First-principles data

NaScB₂O₅ [P2₁/c, #14] / DFT (r2SCAN) / hydrostatic pressure coefficient of the energy gap 19.9 meV/GPa / computed slope of E_g versus the natural logarithm of volume -1.35 eV / computed hydrostatic deformation potential of the lowest direct gap (dE/d ln V) -2.00 eV / bulk modulus of elasticity 67.9 GPa
Na₃Ca₃InP₄ [P6₃mc, #186] / DFT (r2SCAN) / hydrostatic pressure coefficient of the energy gap -25.5 meV/GPa / computed slope of E_g versus the natural logarithm of volume 1.04 eV / computed hydrostatic deformation potential of the lowest direct gap (dE/d ln V) 1.04 eV / bulk modulus of elasticity 41.0 GPa
AlTi₄Se₄S₄ [F4̄3m, #216] / DFT (r2SCAN) / hydrostatic pressure coefficient of the energy gap -7.4 meV/GPa / computed slope of E_g versus the natural logarithm of volume 0.44 eV / computed hydrostatic deformation potential of the lowest direct gap (dE/d ln V) 0.00 eV / d ln M/d ln V 0.46 / bulk modulus of elasticity 59.7 GPa
RbH₂I₃O₉ [P1, #1] / DFT (r2SCAN) / hydrostatic pressure coefficient of the energy gap -60.4 meV/GPa / computed slope of E_g versus the natural logarithm of volume 1.38 eV / computed hydrostatic deformation potential of the lowest direct gap (dE/d ln V) 1.39 eV / bulk modulus of elasticity 22.8 GPa
BiGeF₇ [P2₁, #4] / DFT (r2SCAN) / hydrostatic pressure coefficient of the energy gap 23.6 meV/GPa / computed slope of E_g versus the natural logarithm of volume -0.92 eV / computed hydrostatic deformation potential of the lowest direct gap (dE/d ln V) -0.78 eV / bulk modulus of elasticity 38.9 GPa
AgSnAsSe₃ [P2₁/m, #11] / r2SCAN+rVV10 / hydrostatic pressure coefficient of the energy gap -54.7 meV/GPa / computed slope of E_g versus the natural logarithm of volume 1.35 eV / computed hydrostatic deformation potential of the lowest direct gap (dE/d ln V) 0.88 eV / bulk modulus of elasticity 24.7 GPa
CaLa2FeO6 [P-1] / r2SCAN+U / hydrostatic pressure coefficient of the energy gap 25.1 meV/GPa / computed slope of E_g versus the natural logarithm of volume -3.52 eV / computed hydrostatic deformation potential of the lowest direct gap (dE/d ln V) -3.51 eV / d ln M/d ln V 0.72 / bulk modulus of elasticity 140 GPa
Y₅ScN₆ [C2/m, #12] / DFT (r2SCAN) / hydrostatic pressure coefficient of the energy gap -9.8 meV/GPa / computed slope of E_g versus the natural logarithm of volume 1.70 eV / computed hydrostatic deformation potential of the lowest direct gap (dE/d ln V) 2.49 eV / bulk modulus of elasticity 174 GPa
K₂HAsO₄·6H₂O [Cc, #9] / DFT (r2SCAN) / hydrostatic pressure coefficient of the energy gap 137 meV/GPa / computed slope of E_g versus the natural logarithm of volume -3.36 eV / computed hydrostatic deformation potential of the lowest direct gap (dE/d ln V) -3.10 eV / bulk modulus of elasticity 24.6 GPa
Gd₁₁Y₅O₂₄ [C2, #5] / DFT (r2SCAN) / hydrostatic pressure coefficient of the energy gap 13.5 meV/GPa / computed slope of E_g versus the natural logarithm of volume -1.94 eV / computed hydrostatic deformation potential of the lowest direct gap (dE/d ln V) -2.19 eV / d ln M/d ln V 0.02 / bulk modulus of elasticity 143 GPa
C4H7ClN2Na2O4S [Imma] / r2SCAN+rVV10 / hydrostatic pressure coefficient of the energy gap -83.8 meV/GPa / computed slope of E_g versus the natural logarithm of volume 2.08 eV / computed hydrostatic deformation potential of the lowest direct gap (dE/d ln V) 2.08 eV / bulk modulus of elasticity 24.8 GPa
Sr₅Si₂N₆ [C2/c, #15] / DFT (r2SCAN) / hydrostatic pressure coefficient of the energy gap 43.7 meV/GPa / computed slope of E_g versus the natural logarithm of volume -3.83 eV / computed hydrostatic deformation potential of the lowest direct gap (dE/d ln V) -4.51 eV / bulk modulus of elasticity 87.6 GPa
CuSc₅S₈ [F4̄3m, #216] / DFT (r2SCAN) / hydrostatic pressure coefficient of the energy gap -7.5 meV/GPa / computed slope of E_g versus the natural logarithm of volume 0.60 eV / computed hydrostatic deformation potential of the lowest direct gap (dE/d ln V) 0.60 eV / bulk modulus of elasticity 79.8 GPa
Cu₂WTe₄ [P4̄2m, #111] / r2SCAN+rVV10 / hydrostatic pressure coefficient of the energy gap -67.4 meV/GPa / computed slope of E_g versus the natural logarithm of volume 1.55 eV / computed hydrostatic deformation potential of the lowest direct gap (dE/d ln V) 0.56 eV / bulk modulus of elasticity 23.0 GPa
NaSn₂ [C2/m, #12] / DFT (r2SCAN) / hydrostatic pressure coefficient of the energy gap -56.3 meV/GPa / computed slope of E_g versus the natural logarithm of volume 1.65 eV / computed hydrostatic deformation potential of the lowest direct gap (dE/d ln V) -0.91 eV / bulk modulus of elasticity 29.4 GPa
CaCuAs [P6₃/mmc, #194] / DFT (r2SCAN) / hydrostatic pressure coefficient of the energy gap 0.8 meV/GPa / computed slope of E_g versus the natural logarithm of volume -0.05 eV / computed hydrostatic deformation potential of the lowest direct gap (dE/d ln V) -5.42 eV / bulk modulus of elasticity 66.7 GPa
MnTiO₄ [I4̄m2, #119] / r2SCAN+U / hydrostatic pressure coefficient of the energy gap 9.9 meV/GPa / computed slope of E_g versus the natural logarithm of volume -1.86 eV / computed hydrostatic deformation potential of the lowest direct gap (dE/d ln V) -5.49 eV / d ln M/d ln V 0.62 / bulk modulus of elasticity 188 GPa
AgAs₂ [P2₁/c, #14] / DFT (r2SCAN) / hydrostatic pressure coefficient of the energy gap 8.1 meV/GPa / computed slope of E_g versus the natural logarithm of volume -0.45 eV / computed hydrostatic deformation potential of the lowest direct gap (dE/d ln V) 0.60 eV / bulk modulus of elasticity 55.5 GPa
GdWO₄Cl [C2/m, #12] / DFT (r2SCAN) / hydrostatic pressure coefficient of the energy gap 4.2 meV/GPa / computed slope of E_g versus the natural logarithm of volume -0.31 eV / d ln M/d ln V 0.01 / bulk modulus of elasticity 73.8 GPa
Li₃NbO₄ [I4/mmm, #139] / DFT (r2SCAN) / hydrostatic pressure coefficient of the energy gap -3.0 meV/GPa / computed slope of E_g versus the natural logarithm of volume 0.30 eV / computed hydrostatic deformation potential of the lowest direct gap (dE/d ln V) -0.06 eV / bulk modulus of elasticity 100 GPa
Y₂OSe₂ [Pnma, #62] / DFT (r2SCAN) / hydrostatic pressure coefficient of the energy gap -40.7 meV/GPa / computed slope of E_g versus the natural logarithm of volume 2.97 eV / computed hydrostatic deformation potential of the lowest direct gap (dE/d ln V) 2.97 eV / bulk modulus of elasticity 72.9 GPa
La3BiS6 [R-3] / r2SCAN+rVV10 / hydrostatic pressure coefficient of the energy gap -16.5 meV/GPa / computed slope of E_g versus the natural logarithm of volume 1.02 eV / computed hydrostatic deformation potential of the lowest direct gap (dE/d ln V) -0.13 eV / bulk modulus of elasticity 61.6 GPa
orthorhombic Ba₂SiO₄ [Pnma, #62] / DFT (r2SCAN) / hydrostatic pressure coefficient of the energy gap 39.9 meV/GPa / computed slope of E_g versus the natural logarithm of volume -3.16 eV / computed hydrostatic deformation potential of the lowest direct gap (dE/d ln V) -3.19 eV / bulk modulus of elasticity 79.1 GPa
FeCr(PO₄)₂ [R3, #146] / r2SCAN+U / hydrostatic pressure coefficient of the energy gap 38.1 meV/GPa / computed slope of E_g versus the natural logarithm of volume -6.07 eV / d ln M/d ln V 0.15 / bulk modulus of elasticity 159 GPa